DFT results

formula & case & theory & remark & result \\
\hline
R-stacked bilayer MoS2 sliding from the AbA BcB to the AbA CaC configuration & ε_xx = ε_yy = +2%, atomic planes listed from the bottom, A/B/C for anions and a/b/c for cations & r2SCAN+rVV10 & this method missed its lab check & shear DW width (FK model) 3.83 nm \\
α-quartz silicon(IV) oxide & B_Si, charge 0, spin 1/2, about C1 symmetry, nucleus: Si with 4 O at 1.61 Å, 4.14 Å from the atom with the most spin & PBEsol on HSE06 geometries & - & net unpaired spin inside the atomic Voronoi polyhedron 0.001 electrons \\